Computed values

1. Ag_n (n = 2) on O-precovered Mo(110) (½ ML O in threefold hollows, 2×1 periodicity), lowest in energy among the flat-lying isomers: r²SCAN+rVV10 shortest Ag-Ag internuclear distance in the cluster 2.78 Å, minimum distance to surface Mo atoms 2.80 Å, net atomic charge summed over the cluster, Bader method -0.03 e, ms of the cluster (Hirshfeld, net) 0.0 Bohr magnetons, adhesion energy of the cluster to the support, without cluster relaxation energy (positive = attractive) 3.44 eV
2. a 5-atom Ag cluster on Rh(111), lowest flat-lying form: PBEsol shortest Ag-Ag internuclear distance in the cluster 2.78 Å, minimum distance to surface Rh atoms 2.68 Å, net atomic charge summed over the cluster, Bader method 0.24 e, ms of the cluster (Hirshfeld, net) 0.0 Bohr magnetons, adhesion energy of the cluster to the support, without cluster relaxation energy (positive = attractive) 8.10 eV